When a supported 4-atom W cluster on hydroxylated m-HfO2(-111) bearing 2.3 terminal and 2.3 bridging OH groups per square nanometre (minimum-energy piled-up or vertical arrangement) is calculated with r²SCAN+rVV10, the shortest W-W distance within the cluster is 2.29 Å, the shortest distance to a surface O atom is 2.12 Å, the net Bader charge on the cluster is 0.82 e, the net Hirshfeld spin moment on the cluster is 1.6 μB and the adhesion energy against the free cluster frozen in this shape (positive if bound) is 6.88 eV.